With PBEsol, we obtain for aluminum replacing tungsten at the 71-degree mixed (1/2)⟨111⟩ dislocation in W (Im-3m, no. 229) (b = 1/2⟨111⟩, line direction ⟨111⟩, slip plane (110), defect spacing of 8.2 Å along the line) a d_NN(Al) at the dislocation core of 2.49 Å, a net charge of Al at the dislocation core from Löwdin population analysis of -0.57 e, a lowest-energy site to core center distance of 1.3 Å and a Voronoi excess volume of its most favourable core site before segregation of -3.1 %.
With detailed balance with unit sticking on r2SCAN+rVV10//rev-vdW-DF2, we obtain for SiH₃F* on Si-terminated TiSi₂(021) (C49 phase, cell with a < c < b) (remark: the same calculation in rev-vdW-DF2 missed its lab check on binding energies) a log10(k_d/s⁻¹) for desorption at 200 °C of 12.1, a log10(k_d/s⁻¹) for desorption at 300 °C of 12.7 and a log10(k_d/s⁻¹) for desorption at 400 °C of 13.0.
With r2SCAN+rVV10, we obtain for the reaction Si-CH3 + HCl → Si-Cl + CH4 of one molecule with one Si-CH3 bond in porous organosilicate glass (SiCOH) with two methyl groups to three Si (modelled as Si27C18O45H54) (at one 1.84 Å bond picked as typical, with the attacked Si bonded to 3 O and 1 C, and the leaving C to 3 H and 1 Si at angles of 111°, 111° and 112° to the bond) (remark: this method missed its lab check on reaction energies; the glass is a bond-switching model) a change in Gibbs free energy for reaction plus byproduct release to the gas at 1 bar per gaseous species and 25 °C of -1.01 eV, a change in Gibbs free energy for reaction plus byproduct release to the gas at 1 bar per gaseous species and 400 °C of -0.97 eV and a change in Gibbs free energy for reaction plus byproduct release to the gas at 1 bar per gaseous species and 900 °C of -0.87 eV.
With ωB97M-V//PBE0-D3(BJ) in PySCF, we obtain for the gas-phase reaction Ir(EtCp)(C2H4)2 + NH3 → Ir(NH2)(C2H4)2 + EtCpH (remark: not checked against measurements) an enthalpy of reaction at 298 K of 225.3 kJ mol⁻¹.